First-principles data

Ta4VFe (C2/m); SevenNet-0 (machine-learned potential); formation energy from the elements: -0.08 eV atom⁻¹
BiAlCa2O6 (#225); r2SCAN; formation energy from the elements: -2.42 eV atom⁻¹
NiHf2Si2 (#12); AM05 (remark: doubtful: it includes the strain energy of another functional's geometry); formation energy from the elements: -0.97 eV atom⁻¹
Re2Se3Te (P3m1); PET-OMat-S (machine-learned potential) (remark: doubtful: it includes the strain energy of another functional's geometry); formation energy from the elements: -0.03 eV atom⁻¹
Hf2Zr2TiSe10 (R3m); PBEsol; formation energy from the elements: -1.00 eV atom⁻¹
Zr6O2N (#162); OFR2; formation energy from the elements: -1.70 eV atom⁻¹
C5H8S3 (C2/c); r2SCAN+D3(BJ); formation energy from the elements: -0.12 eV atom⁻¹
Pt2ZrS2Se4 (#156); RPA@r2SCAN; formation energy from the elements: -0.82 eV atom⁻¹